DFT results

At the LAK on r²SCAN geometries level, an In atom (bonded to 4 O; to 5 O without the defect; 2.59 Å from the defect) at an O vacancy holding two H (charge +2; as one H on metal and a hydroxyl; the missing O was bonded to 3 In and 1 Ga; nearest metals Ga at 1.9 Å, In at 2.3 Å, In at 2.4 Å, In at 2.6 Å and In at 3.5 Å) in amorphous InGaZnO4 of low density (5.53 g/cm³) (remark: such values missed their lab check, which had only other elements; a learned potential made the glass; includes a lasting rearrangement of the glass) shows a quadrupole coupling C_Q of ¹¹⁵In of -239 MHz.